Computed values

Compound, System, Functional, Remark, Result
CrB-type TaB, "DFT-r2SCAN optimised structure, c0 < a0 < b0", DFT-r2SCAN, -, ballistic conductance per area (across the (111) plane) 0.496 ×10¹⁵ S/m²
otherwise H-terminated Si(001)-(2×1), "reaction SiH3* → SiH* + H2(g) (elimination from an adsorbed fragment; the group's H leaves with one of its own H atoms) at the two atoms of one dimer (Ge-SiH3 and Ge-H), A = 2.36 nm² per surface cell", transition-state theory on ωB97M-V//r²SCAN+rVV10 with a CCSD(T) cluster correction, not checked against measurements, log10 of the rate constant of crossing the barrier in s⁻¹ (400 °C) -3.6; log10 of the rate constant of crossing the barrier in s⁻¹ (600 °C) 0.3; log10 of the rate constant of crossing the barrier in s⁻¹ (800 °C) 2.8; log10 of the rate constant of crossing the barrier in s⁻¹ (1000 °C) 4.5
gas-phase dissociative ionization e⁻ + TaCl4(OiPr) → TaCl3(OiPr) + Cl⁺ + 2 e⁻, -, B2GP-PLYP-D3(BJ)//ωB97X-D3(BJ), not checked against measurements, thermochemical threshold energy at 0 K 16.92 eV
clean copper (111) versus OH-terminated amorphous Al2O3 (7.2 OH/nm²), "initial uptake of HfCl4 after the inhibitor butylphosphonic acid (100 Pa; a layer with a one-molecule gap in each cell wherever it stays), 10 Pa precursor partial pressure", transition-state theory on r²SCAN+rVV10 (no better than guessing on published processes), "this method missed its lab check on sticking probabilities; first steps on ideal surfaces, not a film's selectivity; one patch of a glass that a learned potential made; the slab has a lower form; this approach missed its lab check on selectivity; uptake on Cu(111) is rough", log10 of the uptake rate on Cu(111) over that on Al2O3 (150 °C) -7.7